At the DFT-PBEsol level, tetragonal ordered Sr0.8Ca0.2S [I4/mmm] shows an elastic constant C13 of 19.28 GPa, an elastic constant C33 of 125.4 GPa, an elastic constant C44 of 27.21 GPa, a Poisson's ratio (Hill average) of 0.232, a longitudinal speed of sound in a polycrystal of 5.363 km/s and a transverse speed of sound in a polycrystal of 3.168 km/s.

According to DFT-PBEsol, Cs5AuBr4 [I4/mmm] has an elastic constant C13 of 3.53 GPa, an elastic constant C33 of 28.83 GPa, an elastic constant C44 of 2.88 GPa, a Poisson's ratio (Hill average) of 0.303, a longitudinal speed of sound in a polycrystal of 2.132 km/s and a transverse speed of sound in a polycrystal of 1.133 km/s.

At the DFT-r2SCAN level, trigonal PdCo4 [P-3m1] shows an elastic constant C13 of 119.2 GPa, an elastic constant C33 of 366.4 GPa, an elastic constant C44 of 60.76 GPa, a largest spin moment on one atom of 2.024 μB, a Poisson's ratio (Hill average) of 0.326 and a longitudinal speed of sound in a polycrystal of 5.750 km/s.

According to DFT-PBEsol, tetragonal BiMgCs [P4/nmm] has an elastic constant C13 of 10.03 GPa, an elastic constant C33 of 23.32 GPa, an elastic constant C44 of 7.09 GPa, a Poisson's ratio (Hill average) of 0.236, a longitudinal speed of sound in a polycrystal of 2.434 km/s and a transverse speed of sound in a polycrystal of 1.431 km/s.

According to DFT-PBEsol, rhombohedral ZnAg2Sr [R3m] has an elastic constant C13 of 24.79 GPa, an elastic constant C33 of 53.29 GPa, an elastic constant C44 of 13.93 GPa, a Poisson's ratio (Hill average) of 0.338, a longitudinal speed of sound in a polycrystal of 3.235 km/s and a transverse speed of sound in a polycrystal of 1.601 km/s.

At the DFT-PBEsol level, rhombohedral Zn2IrSr [R-3m] shows an elastic constant C13 of 27.90 GPa, an elastic constant C33 of 91.03 GPa, an elastic constant C44 of 16.80 GPa, a Poisson's ratio (Hill average) of 0.364, a longitudinal speed of sound in a polycrystal of 3.533 km/s and a transverse speed of sound in a polycrystal of 1.632 km/s.

At the DFT-PBEsol level, tetragonal AlCuIrRu [P4mm] shows an elastic constant C13 of 211.6 GPa, an elastic constant C33 of 241.1 GPa, an elastic constant C44 of 182.9 GPa, a Poisson's ratio (Hill average) of 0.312, a longitudinal speed of sound in a polycrystal of 5.460 km/s and a transverse speed of sound in a polycrystal of 2.855 km/s.

According to DFT-PBEsol, hexagonal Na3Ba3As2Bi [P-62m] has an elastic constant C13 of 19.22 GPa, an elastic constant C33 of 66.20 GPa, an elastic constant C44 of 25.32 GPa, a Poisson's ratio (Hill average) of 0.214, a longitudinal speed of sound in a polycrystal of 3.466 km/s and a transverse speed of sound in a polycrystal of 2.090 km/s.